First-principles data

When hexagonal TiPdIn in P63/mmc is calculated with DFT-HSE06, the density of states within about 0.2 eV of the Fermi energy is 0.565 states/eV per atom.
We ran WC on a neutral Y vacancy defect in tetragonal Y2RuCoSi2 in P-4m2 (24-atom cell) and found that its density of states within about 0.4 eV of the Fermi energy is 0.628 states/eV per atom.
When In substituting for Si in reidite (ZrSiO4) in I41/a (1 in 10) is calculated with optB88-vdW (remark: doubtful: it includes the strain energy of another functional's geometry), the substitution energy E_sub is 6.2 eV.
When a 2D sheet of CdI2-type hafnium ditelluride (1 layer) is calculated with r²SCAN+D3(BJ), the WF is 4.8 eV.
We ran vdW-DF2 on the (1 0 1) facet of tetragonal Cu2O (cuprous oxide) in P43212 (7.0 Å film) (remark: doubtful: the cells may differ in a second way, such as a distortion that only some of them made, so their differences needn't come from the stated change) and found that its E_vac − E_VBM is 5.4 eV. Experiment gives Cu2O (Pn-3m) an ionisation energy of 5.4 eV.
When the (1 0 0) facet of tetragonal Nb5SiAs2 in I4/mcm (10.0 Å film) is calculated with optB88-vdW, the density of states within about 0.2 eV of the Fermi energy is 0.685 states/eV per atom.
We ran DFT-r2SCAN on orthorhombic Ba2CaMgGe2 in Pmc21 and found that its formation energy is -0.6 eV per atom.
When a 2D sheet of monoclinic Ga2TeSe in C2/m (2 layers) is calculated with HSE06+D3(BJ), the electron affinity is 3.7 eV.
When La substituting for U in UIr2 in Fd-3m (1 in 8) is calculated with SevenNet-0 (machine-learned potential), the substitution energy E_sub is -0.1 eV.
We ran TPSS on Zr3Pt2NiAl3 in P-62m (remark: doubtful: it includes the strain energy of another functional's geometry) and found that its formation energy is -0.9 eV per atom.
When the (10-10) facet of hexagonal Sc3Ru2IrAl3 in P-62m (17.6 Å film) is calculated with DFT-HSE06, the density of states within about 0.2 eV of the Fermi energy is 0.427 states/eV per atom.
We ran DFT-r2SCAN on substitutional Ba on the K site in monoclinic KNaRu2O6 in C2/c (1 in 4) (remark: not the ground state) and found that its largest on-site spin moment is 0.492 μ_B.